Computed values

Q: What does r²SCAN give for KOH·H2O [No. 14]?
A: The electron density-of-states effective mass is 0.49 m_e, the conduction band effective density of states N_c at room temperature is 8.5e+18 per cm³, the ΔE to next CB is 2.62 eV, the effective mass of a hole (m*_h) is 5.8 m_e, the density of states effective mass of holes is 6.7 m_e and the effective valence band density of states (300 K) is 4.4e+20 per cm³.

Q: What does r2SCAN+rVV10 give for C28H32O4S2 [No. 2]?
A: The calculated band gap E_g is 1.37 eV.

Task: estimate the r2SCAN+U result for V(CO3)2 [P21/c].
Answer: energy separation between the spin-up and spin-down valence band maxima 0.68 eV and spin splitting between the conduction band edges 0.70 eV

Task: estimate the r2SCAN+rVV10 shifted to the HSE06 gap result for SnPb3Te4 [No. 123].
Answer: refractive index perpendicular to the c axis at 589 nm 6.55 and refractive index n_c at 589 nm 7.65

Task: estimate the r²SCAN result for VMn3Ga2C2 [P3m1].
Answer: Ga 4p orbital occupancy per atom 2.3, barycentre of the filled part of the Ga 4p band referenced to the Fermi energy -3.82 eV, C 2p orbital occupancy per atom 3.4 and barycentre of the filled part of the C 2p band referenced to the Fermi energy -5.18 eV

Task: estimate the r²SCAN result for CuSr2Li7N4 [No. 44].
Answer: band gap E_g neglecting spin-orbit coupling (r2SCAN) 0.61 eV

Task: estimate the r2SCAN+rVV10 result for C8H22I6N2Sn2 [C2/c].
Answer: cell volume per atom 14.4 Å³ per atom

Q: What does r²SCAN give for Ru3Sc3As2P [No. 189]?
A: The ρλ product along the least favorable axis is 117 ×10⁻¹⁶ Ω m².